Simulation summary

- C<sub>7</sub>H<sub>15</sub>NO<sub>10</sub>Zn (space group P-1): r2SCAN+rVV10 n(C 2p) per atom summed over filled states 2.5, centre of gravity of the occupied C 2p states with respect to the top of the valence band -4.86 eV, n(O 2p) per atom summed over filled states 4.9, centre of gravity of the occupied O 2p states with respect to the top of the valence band -3.30 eV
- LaSc2S4 (space group Cmcm): DFT-r2SCAN electric field gradient V<sub>zz</sub> at La 11.8 ×10²¹ V/m², η<sub>Q</sub>(La) 0.72, unsigned quadrupole coupling constant (QCC) of La 58.8 MHz, position of the highest-frequency peak in the lanthanum NQR spectrum 11.9 MHz, electric field gradient V<sub>zz</sub> at Sc -0.87 ×10²¹ V/m², η<sub>Q</sub>(Sc) 0.15
- PbSeCl (space group C2/m): r2SCAN+rVV10 shifted to the HSE06 gap calculated absorption threshold measured from the band-gap energy 0.06 eV, photon energy hν at the 10 per micron onset of direct absorption 2.45 eV, direct-transition absorption coefficient α(589 nm) 4.5 per μm, maximum theoretical PV efficiency for a 0.5-micrometer-thick absorber (direct absorption only) 25.6 %
- Co<sub>3</sub>Ir<sub>5</sub> (space group Cmmm): DFT-r2SCAN N(E<sub>F</sub>) 0.89 per eV per atom